{"formula": "BaPtAuSb₂", "sg": "P2₁/m", "xc": "r2SCAN+rVV10", "formation energy from the elements [eV/atom]": -0.74}
{"formula": "Nb3N", "sg": "Pnma", "xc": "r²SCAN", "formation energy from the elements [eV/atom]": -0.71}
{"formula": "Y₃Te₂S", "sg": "I4/mmm", "xc": "r2SCAN+rVV10", "formation energy from the elements [eV/atom]": -1.75}
{"formula": "Hf₅Co₆Al", "sg": "Immm", "xc": "r²SCAN", "formation energy from the elements [eV/atom]": -0.43}
{"formula": "Hf₂ZrNi₄As₄", "sg": "Pm", "xc": "r²SCAN", "formation energy from the elements [eV/atom]": -0.81}
{"formula": "Sr4Au3In", "sg": "Pmm2", "xc": "r²SCAN", "formation energy from the elements [eV/atom]": -0.72}
{"formula": "La₈CoNi₂Rh", "sg": "P2/m", "xc": "r²SCAN", "formation energy from the elements [eV/atom]": -0.21}
{"formula": "TiCuSi₂", "sg": "P4/nmm", "xc": "r²SCAN", "formation energy from the elements [eV/atom]": -0.43}
{"formula": "TiFe4Zn", "sg": "F-43m", "xc": "r²SCAN", "formation energy from the elements [eV/atom]": -0.04}
{"formula": "NbV₂Sn", "sg": "P4/mmm", "xc": "r²SCAN", "formation energy from the elements [eV/atom]": -0.14}
{"formula": "LiLa2Al3", "sg": "R-3m", "xc": "r²SCAN", "formation energy from the elements [eV/atom]": -0.42}
{"formula": "Li2PbCuF8", "sg": "Cmmm", "xc": "r²SCAN", "formation energy from the elements [eV/atom]": -2.38}
{"formula": "AgSi23", "sg": "Pm-3n", "xc": "r²SCAN", "formation energy from the elements [eV/atom]": 0.14}
{"formula": "Pd2Cu3", "sg": "P4/mmm", "xc": "r²SCAN", "formation energy from the elements [eV/atom]": -0.11}
{"formula": "Mg₄ZnGa₂", "sg": "R3̄m", "xc": "r²SCAN", "formation energy from the elements [eV/atom]": -0.09}
{"formula": "Ba4Pd", "sg": "C2/c", "xc": "r2SCAN+rVV10", "formation energy from the elements [eV/atom]": -0.26}
{"formula": "Ba₂BiNbO₆", "sg": "C2/m", "xc": "r²SCAN", "formation energy from the elements [eV/atom]": -2.69}
{"formula": "Ti₆Co₂Ni", "sg": "Fmmm", "xc": "r²SCAN", "formation energy from the elements [eV/atom]": -0.26}
{"formula": "MgCrF6", "sg": "R-3", "xc": "r2SCAN+U", "formation energy from the elements [eV/atom]": -3.11}
{"formula": "Mg₂Ni₂Zn", "sg": "P4/mbm", "xc": "r²SCAN", "formation energy from the elements [eV/atom]": -0.14}
{"formula": "Pd₂Pt₈Al", "sg": "Immm", "xc": "r²SCAN", "formation energy from the elements [eV/atom]": -0.21}
{"formula": "Na2ZrGeTe4", "sg": "P2/m", "xc": "r2SCAN+rVV10", "formation energy from the elements [eV/atom]": -0.85}
{"formula": "Sr₄LaCo₅O₁₅", "sg": "C2", "xc": "r2SCAN+U", "formation energy from the elements [eV/atom]": -2.02}
{"formula": "Ca₂PtGaO₆", "sg": "P2₁/c", "xc": "r²SCAN", "formation energy from the elements [eV/atom]": -2.05}